Hf solute at the Σ9(114)[1-10] STGB in bcc Mo, one solute per 0.84 nm² of boundary area by PBEsol (remark: only its sign in r2SCAN was checked against measurements) => effect of solute on work of separation, per solute atom, Rice-Wang (positive = cohesion-enhancing, negative = embrittling), ground-state solute site on either fracture surface 0.37 eV
(NO)_Se in free-standing monolayer InSe by HSE06 (remark: not checked against measurements) => formation energy when neutral (from N2 gas, O2 gas and solid Se) 1.71 eV
F in-diffusion saddle point at the (111)-oriented Ir surface, 1.7 F atoms/nm² coverage, between the energetically preferred surface site and the preferred site 2.15 to 4.3 Å below the surface by rev-vdW-DF2 (remark: the saddle leads to a state with a displaced host atom) => ν⊥(F) (lower of two modes perpendicular to the path, fixed host) 389 cm-1, higher of the two F vibrational frequencies perpendicular to the path (host atoms fixed) 453 cm-1
α-cristobalite SiO2(101) surface with 4.9 single silanol groups per nm², surface O atom (bonded to Si, and to Mo of the adsorbate; 0.2 Å below the adsorbate-free surface's top heavy atom) beside the adsorbed product of the step O-Mo(NtBu)2(NMe2)* + H2O → O-Mo(NtBu)(NHtBu)(NMe2)(OH)* (earlier: Mo(NtBu)2(NMe2)2 binds at O-H and loses NMe2 as HNMe2), adsorbate coverage of 0.61 per nm² by r2SCAN on r2SCAN+rVV10 geometries (remark: the product may have lower forms) => O Bader charge (ground state) -1.43 e, Bader charge on core-ionised O, counting the hole's positive charge -0.85 e
Y–O bond cleavage in YF2(H2O)-OY(OH)2(H2O) (a cluster model of Y2O3) by H2O2 in aqueous solution with the reagent's O–O bond left intact, 3 further explicit waters, etchant at 1 mol/L, a second alternative to the lowest path found, a path on which the metal first binds the new group by ωB97M-V/C-PCM//B3LYP-D4 (remark: this method missed its lab check; the metal has fewer neighbors than in many solids, so may react far more easily than its film; the metal may hold too few waters; ωB97M-V's barriers on metals are below measured ones; forms with a further bridge, which can be much lower, were left out) => maximum Gibbs energy rise from the reactants or any minimum to a later transition state at 25 °C 87.3 kJ mol⁻¹
reaction RuCp2* → Ru(Cp)* + (Cp)* on Al-terminated RuAl(100) precovered with 22.3 Ru per nm², slab area 1.61 × 10⁻¹⁴ cm² per cell by harmonic transition-state theory on rev-vdW-DF2 (remark: this method missed its lab check on clean surfaces' barriers; the program warned about an electronic state; the search may have missed a lower arrangement of the layer; may be too fast, as any rise to the separated fragments isn't counted) => log10 of the reaction probability per gas-surface collision at 300 °C 0.0
Ti(OH)3-NHTi(OH)3 + HF reaction in water (Ti–N cleavage, cluster model of an oxidized Ti nitride surface), microsolvated by 3 extra waters, 1 mol/L etchant, metal binds the entering ligand first by PBE0-D3(BJ)/SMD//B3LYP-D4 (remark: this method missed its lab check; no saddle was found, so a constrained structure stands in for it; includes the metal's uptake of water; the metal may hold too few waters; forms with a further bridge, which can be much lower, were left out) => relative free energy of TS2 at 25 °C (Ti-N cleavage, separated reactants taken as zero) -32.1 kJ mol⁻¹
stibnite antimony(III) sulfide, Ar interstitial by r2SCAN+rVV10 with HSE06 band edges (remark: the carriers may be the host's own; a lower state may be missing; the guest may have taken a host atom's site; a charge may not be stable) => (0/2+) thermodynamic transition level above the valence band edge 0.72 eV, (0/2+) thermodynamic transition level below the conduction band edge 1.11 eV
amorphous SiOCN with 11% H (modelled as Si40O40N18C10H14), reaction Si-O + HCl → Si-Cl + H-O of one molecule with one Si-O bond, at one 1.66 Å bond picked as typical, with the attacked Si bonded to 2 O, 1 N and 1 C, and the leaving O to 2 Si at an angle of 120° to the bond, with the molecule beside it, before it reacts by r2SCAN+rVV10 (remark: the glass is a bond-switching model) => Bader atomic charge Q of the attacked silicon centre 3.07 e, q_Bader(leaving O) -1.62 e, net atomic charge of the molecule's Cl from Bader analysis -0.40 e, AIM charge on the hydrogen atom being transferred 0.38 e
amorphous mixed oxide of indium, gallium and zinc in the atomic proportions 2:1:3, O atom (bonded to 2 In and 1 Zn; 3.78 Å from the defect) at interstitial H (charge -1; as a hydroxyl; nearest metals Zn at 2.5 Å, Zn at 2.5 Å, In at 2.7 Å, Ga at 2.7 Å and Zn at 3.2 Å) by r2SCAN (remark: such values missed their lab check; a learned potential made the glass; it may ionize in a larger cell; metals trap two of the electrons, and in HSE06 such forms are almost never as stable as charge +1) => C_Q (e²qQ/h) of ¹⁷O 5.03 MHz, EFG tensor asymmetry 0.29
gas-phase dissociative electron attachment e⁻ + MoO2(NEtMe) → MoO2⁻ + NEtMe by CCSD(T)//ωB97X-D3(BJ) (remark: not checked against measurements; some of this molecule's thresholds have a large triples correction) => thermodynamic energy threshold E_thr at 0 K 1.99 eV
pristine anatase TiO2(101), F atom (bonded to C; one of 2 alike) of intact adsorbed CHF3, adsorbate coverage of 0.86 per nm² by PBEsol ΔSCF on r2SCAN+rVV10 geometries (remark: not checked against measurements) => F 1s binding energy minus that of F bonded to C in gaseous CHF3 -0.92 eV
bare Si0.5Ge0.5(100), with buckled dimers (p(2×2)), Cl atom (in Cl3Ti; bonded to Ti) of reacted TiCl4 (split into Cl3Ti (on Ge and Si) and Cl (on Si)), coverage 0.82 per nm² by PBEsol ΔSCF on r2SCAN+rVV10 geometries (remark: not checked against measurements; one random arrangement of the alloy; other products may be lower; less sure, as electrons probably drifted into a level that the hole pulls down) => Cl 2p3/2 binding energy minus that of Cl bonded to Ti in gaseous TiCl4 -2.58 eV
single silicon adatom on a bare MgO(100) surface by r2SCAN+rVV10 => nearest-neighbour distance to O at the preferred adsorption site 1.81 Å, perpendicular height over the clean surface's highest atom, in the most favorable site 1.90 Å, Bader charge at the preferred adsorption site 0.03 e, absolute Hirshfeld spin moment of the adatom at its most stable site 1.28 μB
an extra Al atom in amorphous SiO2 of low density, charge 0, mean over cells by PBEsol on r2SCAN geometries (remark: not checked against measurements; the glass is a bond-switching model; a saddle is unconfirmed) => ΔE‡ for 10 Å migration from the lowest-energy site 1.62 eV
a 6-atom Au cluster on monolayer MoTe2, unreacted with the surface by HSE06+D3(BJ)//r2SCAN+rVV10 (remark: the same calculation in r2SCAN+rVV10 missed its lab check; the flat form isn't level) => ΔE(upright or heaped − flat-lying) 0.03 eV
amorphous Ga-Zn-O with Ga:Zn = 5:1, Zn atom (bonded to 3 O and 1 H; to 4 O without the defect; 1.73 Å from the defect) at an O vacancy holding two H (charge 0; as two H on metals; the missing O was bonded to 2 Ga and 1 Zn; nearest metals Ga at 1.7 Å, Ga at 1.9 Å, Zn at 2.0 Å, Ga at 3.0 Å and Ga at 3.2 Å) by r2SCAN (remark: such values missed their lab check; a learned potential made the glass) => ⁶⁷Zn quadrupolar coupling constant C_Q 24.4 MHz, EFG tensor asymmetry 0.59
hydroxylated (-111) surface of monoclinic ZrO2 with 4.5 bridging OH groups per nm², surface Zr atom (bonded to 6 O, and to N of the adsorbate; 1.5 Å below the adsorbate-free surface's top heavy atom; one of 2 alike) beside intact adsorbed HfCp(NMe2)3, adsorbate coverage of 0.75 per nm² by r2SCAN on r2SCAN+rVV10 geometries (remark: partly dissociated, with a bond stretched by over 18%; at best metastable, as a reacted form is lower; a bond of the surface opens; less sure, as electrons probably drifted into a level that the hole pulls down) => Bader charge on core-ionised Zr, counting the hole's positive charge 2.66 e
Si27C18O45H54 model of porous organosilicate glass (SiCOH) with two methyls for every three silicon atoms, reaction Si-CH3 + HBr → Si-Br + CH4 of one molecule with one Si-CH3 bond, scissile bond of 1.84 Å chosen to give a low-energy transition structure, attacked Si center bearing 3 O and 1 C, departing C bearing 3 H and 1 Si, angled 111°, 111° and 111° from that bond by transition-state theory on r2SCAN+rVV10 (remark: not checked against measurements; the glass is a bond-switching model; no tunnelling or back reaction) => log₁₀ A (pre-exponential factor A in s⁻¹, with zero-point correction, 25 °C) 11.7, base-10 logarithm of the unimolecular rate constant in s⁻¹ for reaction of the pre-reactive complex at 400 °C -0.5, log10 per-bond rate (s⁻¹, equilibrated with 1 bar of gas, 400 °C) -4.7, log₁₀ A (pre-exponential factor A in s⁻¹, with zero-point correction, 400 °C) 12.1, base-10 logarithm of the unimolecular rate constant in s⁻¹ for reaction of the pre-reactive complex at 900 °C 5.0, log10 per-bond rate (s⁻¹, equilibrated with 1 bar of gas, 900 °C) -0.2
orthorhombic zirconium disilicide (ZrSi2) in Cmcm, V_Si–Cl complex, minimum-energy V_Si site, Cl neighbors: 10 Si + 4 Zr, incl. E_f(V_Si), μ_Cl from Cl2(g), μ_Si from elemental Si by r2SCAN+rVV10 on rescaled r2SCAN geometries (remark: not checked against measurements) => solution energy without ZPE correction 0.96 eV, zero-point-corrected dissolution energy (zero-point term from r²SCAN) 0.97 eV
cubic aluminium antimonide (AlSb) in F-43m, struck Al lattice atom, struck atom bonded to 4 Sb, 18.8 eV transferred, single event, 144 atoms per cell, 0 K, initial momentum along [-1 -0.72 0.65], 11° off the direction to a bonded atom, Sb lying 2.6 Å downrange at a lateral offset of 0.5 Å by r2SCAN molecular dynamics => potential energy increase ΔU with respect to the ideal lattice after 37.23 fs 8.62 eV, potential energy increase ΔU with respect to the ideal lattice after 53.48 fs 4.84 eV, potential energy increase ΔU with respect to the ideal lattice after 80.61 fs 7.84 eV, potential energy increase ΔU with respect to the ideal lattice after 119.95 fs 11.02 eV, potential energy increase ΔU with respect to the ideal lattice after 182.78 fs 13.70 eV, potential energy increase ΔU with respect to the ideal lattice after 273.4 fs 13.75 eV
nitrogen substituting for oxygen near the interface of amorphous SiO2 on amorphous InGaZnO4, at a depth of 6.3 Å in amorphous InGaZnO4 from interface 2 by TASK (remark: one site in one model; a metastable level in HSE06; the same calculation in HSE06 missed its lab check) => (+1/0) charge transition level above the a-InGaZnO4 VBM 1.13 eV, (0/-1) charge transition level above the a-InGaZnO4 VBM 1.31 eV
amorphous mixed oxide of indium, gallium and zinc in the atomic proportions 3:1:1, O atom (bonded to 3 In and 1 Ga; 2.84 Å from the defect) at an O vacancy holding one H (charge -1; as H on metal; the missing O was bonded to 4 In; nearest metals In at 2.2 Å, In at 2.3 Å, In at 2.5 Å, In at 2.6 Å and Ga at 3.5 Å) by LAK on r2SCAN geometries (remark: such values missed their lab check; a learned potential made the glass; it may ionize in a larger cell; metals trap two of the electrons, and in HSE06 such forms are almost never as stable as charge +1) => C_Q (e²qQ/h) of ¹⁷O -2.70 MHz
hafnium zirconate (HfZrO4) in Pc, Y incorporated on the Hf sublattice paired with W incorporated on the Hf sublattice, ferroelectric orthorhombic phase with alternating (001) planes of Hf and Zr, q = 0, S = 1/2, near-C1 symmetry by HSE06 => spin population summed over all Hf atoms 0.00 electrons, spin population summed over all O atoms 0.22 electrons, spin population summed over all W atoms 0.75 electrons, spin population summed over all Y atoms 0.00 electrons, spin population summed over all Zr atoms 0.03 electrons